Calculated properties

With rVV10, we obtain for Se_Te (6-fold site) in Bi2Te3-type indium(III) telluride (1 out of 21) a density of states within about 0.4 eV of the Fermi level of 0.391 states/eV per atom.
Calculations on neutral Va_Y in hexagonal Y2CuGeBi [P6_3/mmc] (vs. pure elements, 30 atoms/cell) with hybrid DFT (HSE06) (remark: doubtful: it includes the strain energy of another functional's geometry) yield a defect formation energy of 4.5 eV.
Calculations on Co substituting for Ni in K3NiO2 [P41212] (1 in 4) with DFT (PBEsol) yield a net spin moment of the cell of 5 μB and a largest spin moment on one atom of 1.659 μB.
Calculations on rhombohedral AlPd6Ba2Sb [R-3m] with DFT (r2SCAN) yield a density of states within about 0.2 eV of the Fermi level of 0.341 states/eV per atom.
With PET-MAD-S 1.6 (machine-learned potential), we obtain for neutral Va_O in triclinic Sc5O2 [P-1] (Sc-rich limit, 28-atom supercell) a defect formation energy of 0.3 eV.
Calculations on trigonal LuLi2KSb2 [P-3m1] with DFT (r2SCAN) yield an energy of formation of -0.9 eV/atom.
With HISS, we obtain for a sheet of PH4Br [P4/nmm] (1 layer) a mean electron mass of 0.93 m_e.
Calculations on Mg2CdHgSe4 [Cm] with hybrid DFT (HSE06) yield a volume of 28 Å³/atom.